DFT results

At the r2SCAN level, ordered Sn0.6Ge0.1Si0.3 (R3m, rhombohedral) shows a bulk modulus of 54 GPa.